DFT results

HfS8Sn3 (Cm, no. 8), point defect V_S[0] (site 1 of 8), 24 atoms per supercell
functional: HSE06
calculated width of the largest electronic gap close to EF: 0.325 eV
calculated energy gap between occupied and unoccupied states: 0.063 eV
total spin moment ms of the cell: 0.001 μ_B
maximum local spin moment: 0.001 μ_B